Calculated properties

According to r2SCAN+rVV10 in VASP, TaCl5 adsorbed on aminated monoclinic HfO2(001), with 3.8 bridging NH2 and 3.8 bridging OH per nm² (coverage 0.95 per nm², intact) (remark: not checked against measurements; partly dissociated, with a bond stretched by over 18%; the surface is metastable, as it has a lower form) has an electronic adsorption energy ΔE_ads, exothermic negative of -1.99 eV.
According to RPBE on rescaled rev-vdW-DF2 geometries, subsurface C interstitial in Ru(10-11) (C coverage of 1.5 atoms/nm², most favorable site at most 2.15 Å beneath the surface) (remark: the same calculation in rev-vdW-DF2 missed its lab check on pure metals) has an E_abs (C reference: CH4(g) − 2 H2(g), exothermic if < 0) of 2.47 eV and an E_rel with respect to C_ads of 1.62 eV.
At the HSE06-D3(BJ)//r2SCAN+rVV10 level, a neutral N atom on Si's site in clean Si(001)-2×1, with its top two layers of Ge (2.36 nm² cell) (remark: r2SCAN+rVV10 missed its lab check; includes a rearrangement of the surface; the dopant has lost some of that site's bonds) shows a third-layer segregation energy between the dimer rows, referenced to the ninth layer, negative if favourable of 0.14 eV.
At the DD-r2SCAN level, P-site Te complexed with a vacancy on the P sublattice (Te(P)–V(P)) in GaP (gallium(III) phosphide) (most stable geometry for each charge state) (remark: not checked against measurements) shows a lowest eigenvalue of the elastic dipole tensor in charge state +2, with the Fermi level at the VBM (positive for lattice expansion) of -0.1 eV, a second-largest principal value of the elastic dipole tensor P_ij at q = +2 with the Fermi level at the valence band edge (positive sign for expansion) of 9.7 eV and a maximum eigenvalue of the elastic dipole tensor P_ij for q = +2 and E_F = E_VBM (positive = expansive) of 10.4 eV.